{"formula": "perovskite SrHfO3 with 1 Ta for Hf and 1 N for O in 8 formula units", "case": "lowest arrangement found, stress-free, space group P1, pseudocubic axes a ≤ b ≤ c, single domain at 0 K and fixed strain", "xc": "LDA", "remark": "the same calculation in r2SCAN+rVV10 missed its lab check; the cell is polar, so this may be a frozen ferroelectric's response", "mean static permittivity": 31.0, "static permittivity along a": 32.3, "static permittivity along b": 30.1, "static permittivity along c": 30.8}
{"formula": "MeSO3H adsorbed on W(110), with half a layer of O in threefold hollows (2×1)", "case": "non-dissociative adsorption, θ = 0.88 nm⁻²", "xc": "r2SCAN+rVV10", "remark": "not checked against measurements; at best metastable, as a reacted form is lower in r2SCAN+rVV10", "adsorption energy (negative if bound) [eV]": -1.16}
{"formula": "standard-density a-SiO2 network prepared by the bond-switch technique", "case": "reaction Si-O + H2O → Si-OH + H-O of one molecule with one Si-O bond, single site chosen for a low-energy product: bond length 1.64 Å, Si under attack with 4 O neighbors, departing O with 2 Si neighbors and a bond angle of 143°", "xc": "transition-state theory on r2SCAN+rVV10", "remark": "not checked against measurements; the glass is a bond-switching model; no tunnelling or back reaction", "log10 of the prefactor in s⁻¹ (including the zero-point term, 900 °C)": 12.3}
{"formula": "Al-site Ti at the [1-10] symmetric tilt Σ3 (111) grain boundary in CsCl-type RhAl", "case": "optimal segregation site, A = 0.61 nm² per solute atom", "xc": "r²SCAN", "shortest Ti-Rh distance from the solute [Å]": 2.55, "shortest Ti-Al distance from the solute [Å]": 2.87, "Voronoi volume of the Ti solute [Å³]": 13.5}
{"formula": "otherwise H-covered Si(001)-2×1, with its top three layers of Ge", "case": "reaction Cl* + H* → HCl(g) (recombinative desorption) at neighbouring atoms of two dimers in one row (Ge-Cl and Ge-H), 2.36 nm² cell", "xc": "HSE06-D3(BJ)//r2SCAN+rVV10", "remark": "not checked against measurements", "reaction energy (to the separated products) [eV]": 2.38}
{"formula": "the second transition state in the aqueous cleavage of the Si-O bond of Si(CH2NH2)(OH)2-OSiH3 (a cluster model of a low-k film or a silane's monolayer) by acid hydrolysis with H3O⁺", "case": "3 further explicit waters, etchant at 1 mol/L, associative path; at this point: Si-O breaks and H transfer", "xc": "ωB97M-V/SMD//B3LYP-D4", "Si-O Wiberg bond order (bond to the leaving group)": 0.40, "intrinsic atomic orbital charge on the central Si [e]": 1.79, "intrinsic atomic orbital charge on the leaving O [e]": -0.92}
{"formula": "the second transition state in the aqueous cleavage of the Si-Si bond of Si(OSiH3)(SiH3)2-SiH3 (a cluster model of silicon under its native oxide) by OH⁻", "case": "3 further explicit waters, etchant at 1 mol/L, associative path; at this point: Si-Si breaks", "xc": "B3LYP-D4/C-PCM", "Si-Si distance (bond to the leaving group) [Å]": 2.737, "magnitude of the imaginary frequency [cm-1]": 105}
{"formula": "purple plague (AuAl2)", "sg": "Fm-3m", "case": "averaged over orientations, single crystal with fully diffuse surfaces", "xc": "r2SCAN + a Boltzmann size-effect model", "remark": "not checked against measurements; its bulk resistivity comes from a calculation that missed its lab check", "square-wire resistivity at 295 K (5 nm wide) [μΩ cm]": 25.9, "square-wire resistivity at 295 K (10 nm wide) [μΩ cm]": 15.9, "square-wire resistivity at 295 K (20 nm wide) [μΩ cm]": 10.8, "square-wire resistivity at 295 K (50 nm wide) [μΩ cm]": 7.77}
{"formula": "interstitial F in a stack of monoclinic ZrO2(010) between TiN(001) electrodes", "case": "1.9 Å from the electrode's outer plane at interface 1, 9.2×10¹³ per cm²", "xc": "LAK", "remark": "one site in one model; the defect moves or rebonds away from this site; only its sign was checked against measurements", "shift of the electron barrier (positive if the effective work function rises) [eV]": 0.07}
{"formula": "isolated He⁰–Cs⁰ atom pair", "case": "lowest electronic state found, unrestricted calculation", "xc": "scalar-relativistic r2SCAN", "expectation value of S² (2.4 Å apart)": 0.75, "expectation value of S² (2.6 Å apart)": 0.75, "expectation value of S² (2.8 Å apart)": 0.75, "expectation value of S² (3 Å apart)": 0.75, "expectation value of S² (3.25 Å apart)": 0.75, "expectation value of S² (3.5 Å apart)": 0.75}
{"formula": "low-density a-InGaZnO4 model with ρ = 4.75 g·cm⁻³", "case": "In atom (neighbours O at 2.07, 2.16, 2.20, 2.27, 2.27 and 2.31 Å; nearest metal Ga at 2.99 Å), defect-free, melt-quenched sample 5", "xc": "LAK ΔSCF on r2SCAN geometries", "remark": "not checked against measurements; a learned potential made the glass", "core-level In 3d binding-energy shift (relative to its element's mean in the defect-free film) [eV]": -0.13}
{"formula": "anatase TiO2 with 1 Sn for Ti in 8 formula units", "case": "(101) film at +2% biaxial strain, space group Cm", "xc": "r2SCAN+rVV10", "remark": "not checked against measurements", "effective coordination number of Sn": 6, "largest displacement of Sn from its ideal site [Å]": 0.04, "largest displacement of O from its ideal site [Å]": 0.13}
{"formula": "free-standing (100) slab of cubic (Fm-3m) ZrO2 with 2 cation layers", "case": "symmetry-restricted, without adsorbates", "xc": "r2SCAN+rVV10", "remark": "not checked against measurements; keeps its phase only while its symmetry is held", "spacing between cation layers 1 and 2 (counted from the surface, mean of both faces) [Å]": 2.555}
{"formula": "amorphous In-Ga-Zn-O (In:Ga:Zn = 2:1:2)", "case": "O atom (bonded to 1 In, 1 Ga and 2 Zn; 2.86 Å from the defect) at an O vacancy holding one H (charge -1; as H on metal; the missing O was bonded to 1 In, 1 Ga and 1 Zn; nearest metals Ga at 1.8 Å, Zn at 2.0 Å, In at 2.5 Å, Zn at 3.0 Å and Zn at 3.3 Å)", "xc": "HSE06 on r2SCAN geometries", "remark": "such values missed their lab check; a learned potential made the glass; it may ionize in a larger cell; metals trap two of the electrons, and in HSE06 such forms are almost never as stable as charge +1; includes a lasting rearrangement of the glass", "quadrupole coupling C_Q of ¹⁷O [MHz]": -3.04}
{"formula": "gas-phase reaction Bi(OiPr)3 + NH3 → Bi(NH2)(OiPr)2 + iPrOH", "xc": "ωB97M-V//PBE0-D3(BJ)", "remark": "not checked against measurements", "reaction enthalpy at 298 K [kJ/mol]": 39.8, "Gibbs energy of reaction at 298 K and 1 bar [kJ/mol]": 24, "Gibbs energy of reaction at 500 K and 1 bar [kJ/mol]": 11, "Gibbs energy of reaction at 700 K and 1 bar [kJ/mol]": -3}
{"formula": "atomic H adsorbed on Ru(0001) precovered with 10.1 O per nm²", "case": "1.59 nm² cell", "xc": "RPBE//rev-vdW-DF2", "remark": "the same calculation in rev-vdW-DF2 missed its lab check on clean surfaces", "formation energy (against H2(g)) [eV]": -0.12}
{"formula": "Cu2Al3", "sg": "P-3m1", "case": "Al on Cu's site", "xc": "r2SCAN + dilute-defect thermodynamics", "remark": "not checked against measurements", "effective formation energy at low temperature (stoichiometric crystal) [eV]": 1.44}
{"formula": "RhSi", "sg": "Pnma", "case": "freestanding [001]-oriented nanowire, 0.47 nm in diameter,, Rh4Si4 per period, 8 atoms in total", "xc": "PBEsol + non-self-consistent spin-orbit coupling on rescaled r2SCAN geometries", "remark": "partly reconstructed from the ideal cut", "computed band gap [eV]": 0.20}
{"formula": "ligand-exchange equilibrium [TeOF2(OH)3]⁻ + HF ⇌ [TeOF3(OH)2]⁻ + H2O in water", "xc": "ωB97M-V/SMD//B3LYP-D4 with no outer waters", "remark": "not checked against measurements, and ωB97M-V/SMD's mean absolute error on binding constants is 8.1 log units", "log10 of the equilibrium constant at 25 °C": 4.0, "standard Gibbs energy of reaction at 25 °C [kJ/mol]": -23.0}
{"formula": "isolated C⁰–Fe⁰ atom pair", "case": "lowest electronic state found, unrestricted calculation", "xc": "scalar-relativistic MP2", "remark": "unlike r2SCAN's", "net number of unpaired spins (1.2 Å apart)": 0.00, "net number of unpaired spins (1.4 Å apart)": 0.00}
{"formula": "the gas-phase reaction iPr-dad → CH3CH(CH3)NCHCHN + CH3CHCH3", "case": "iPr-dad: 1,4-diisopropyl-1,4-diazabutadiene", "xc": "a collision-limit estimate on CCSD(T)//PBE0-D3(BJ) with Lindemann falloff", "remark": "not checked against measurements", "log10 of an upper bound on the rate constant in s⁻¹ (300 °C, in 100 Pa of N2)": -8.2}
{"formula": "HI adsorbed on Ni/Si-terminated NiSi(010) (axes b < a < c)", "xc": "detailed balance with unit sticking on rev-vdW-DF2", "remark": "this method missed its lab check on binding energies", "log10 of the desorption rate constant in s⁻¹ (200 °C)": 10.6, "log10 of the desorption rate constant in s⁻¹ (300 °C)": 11.3, "log10 of the desorption rate constant in s⁻¹ (400 °C)": 11.7}
{"formula": "the reaction CH3CHCH2* → CH3CHCH* + H* on Rh(211)", "xc": "r2SCAN+rVV10//rev-vdW-DF2", "remark": "not checked against measurements; the slab's lower magnetic state isn't used", "reaction energy (each species adsorbed separately) [eV]": -0.03}
{"formula": "transition state of the gas-phase reaction MoO2Cl2 + C6H5OH → MoO(OC6H5)(OH)Cl2", "case": "singlet path; second reactant: a molecular model of a phenolic hydroxyl; surface modeled: an oxidised carbon mask, or a resist", "xc": "ωB97X-D3(BJ)", "H-O distance (breaking bond) [Å]": 1.26, "H-O Mayer bond order (breaking bond)": 0.37, "Mo-O distance (forming bond) [Å]": 2.13, "Mo-O Mayer bond order (forming bond)": 0.54, "H-O distance (forming bond) [Å]": 1.17, "H-O Mayer bond order (forming bond)": 0.53}
{"formula": "substitutional silicon (Si_Zn) with additional hydrogen near the a-Al2O3/a-InGaZn4O7 heterointerface", "case": "in the amorphous InGaZn4O7, 2.6 Å away from interface 1", "xc": "r²SCAN", "remark": "one site in one model; includes a wider rearrangement of the stack; not checked against measurements", "binding energy (positive if bound) relative to interstitial H 6.9 Å into the amorphous InGaZn4O7 (Fermi level at the VBM of amorphous InGaZn4O7) [eV]": -0.62, "binding energy (positive if bound) relative to interstitial H 6.9 Å into the amorphous InGaZn4O7 (Fermi level at mid-gap of amorphous InGaZn4O7) [eV]": -0.62, "binding energy (positive if bound) relative to interstitial H 6.9 Å into the amorphous InGaZn4O7 (Fermi level at the CBM of amorphous InGaZn4O7) [eV]": -0.62}
{"formula": "gaseous TiCl2(NH2)2", "case": "name: diamidodichlorotitanium", "xc": "binary-encounter-Bethe (BEB) theory on Hartree-Fock orbitals with an ωB97M-V threshold", "remark": "not checked against measurements; Hartree-Fock's electronic state may differ from DFT's", "peak total electron-impact ionization cross section [Å²]": 14.2, "electron energy at the peak of the ionization cross section [eV]": 76}
{"formula": "*Al(CH3)ClI → *AlClI + *CH3 on the Al-terminated (110) facet of Al3Ta", "xc": "harmonic transition-state theory on optB88-vdW//rev-vdW-DF2", "remark": "the same calculation in rev-vdW-DF2 missed its lab check on barriers; the saddle has no imaginary mode on a rigid slab", "log10 of the forward rate constant in s⁻¹ (200 °C)": 4.3, "log10 of the forward rate constant in s⁻¹ (300 °C)": 5.7, "log10 of the forward rate constant in s⁻¹ (400 °C)": 6.8, "log10 of the backward rate constant in s⁻¹ (300 °C, per site at unit coverages)": 9.9, "log10 of the reaction probability per collision from the gas (300 °C)": 0.0}
{"formula": "solid Zn(tmeda)(C3H9SeSi)2 (C3H9SeSi has SMILES C[Si](C)(C)[Se-])", "case": "molecular solid with P21/c symmetry, 4-formula-unit primitive cell, idealized ordered version of a disordered crystal", "xc": "r2SCAN+rVV10//rev-vdW-DF2", "remark": "the same calculation in rev-vdW-DF2 missed its lab check on differences between like compounds", "static sublimation energy (no vibrations) [kJ/mol]": 141.1, "sublimation enthalpy at 298 K (estimated as the static energy minus 2RT) [kJ/mol]": 136.1}
{"formula": "OZn", "case": "Zr atom occupying a Zn lattice site, net charge +2 per defect, number density 1 x 10^20/cm^3, scattering by free charge carriers excluded", "xc": "PBEsol (partly with r2SCAN force constants) + T-matrix and Boltzmann transport", "remark": "the same calculation in r2SCAN missed its lab check on dopants that give free carriers; the defect's scattering is probably a little low; the change in the bonds probably reaches beyond the atoms calculated", "mean phonon-defect scattering rate from the force-constant change alone (1.5 THz) [ns⁻¹]": 45, "mean phonon-defect scattering rate from the force-constant change alone (2 THz) [ns⁻¹]": 46, "mean phonon-defect scattering rate from the force-constant change alone (3 THz) [ns⁻¹]": 39, "mean phonon-defect scattering rate from the force-constant change alone (4 THz) [ns⁻¹]": 31}
{"formula": "amorphous In-Ga-Zn-O (In:Ga:Zn = 2:1:3)", "case": "Zn atom (bonded to 4 O at 1.96 to 2.08 Å), defect-free, melt-quenched sample 1", "xc": "LAK on r2SCAN geometries", "remark": "such values missed their lab check; a learned potential made the glass; the sign means little, as η is near 1", "quadrupole coupling C_Q of ⁶⁷Zn [MHz]": 18.8}
{"formula": "rutile GeO2", "sg": "P42/mnm", "case": "vacancy on the Ge sublattice next to a F atom occupying an O lattice site, charge -2, spin 1/2, about Cs symmetry, nucleus: Ge with 6 O at 1.75 to 1.98 Å, 4.32 Å from the atom with the most spin", "xc": "HSE06", "remark": "the isotropic part lacks core polarization", "principal ⁷³Ge hyperfine value (smallest in size) [MHz]": 1.25, "principal ⁷³Ge hyperfine value (middle in size) [MHz]": 1.25, "principal ⁷³Ge hyperfine value (largest in size) [MHz]": 1.27}
{"formula": "amorphous fluorinated silicon oxide (SiOF) with 7 at.% fluorine (simulation cell Si36F8O68)", "case": "one HF molecule, at one supercell's bottleneck, ringed by 6 Si and 6 O atoms and centred 2.26 Å from the nearest atom of the empty host, with a closest H–O contact of 1.56 Å", "xc": "transition-state theory on r2SCAN+rVV10", "remark": "not checked against measurements; the glass is a bond-switching model; may hold only below about 10^4 Pa; uncertain by an order of magnitude or more; a real film may be far more permeable", "log10 of the permeability in mol/(m s Pa) (that cell's, dilute gas, 25 °C)": -16.4}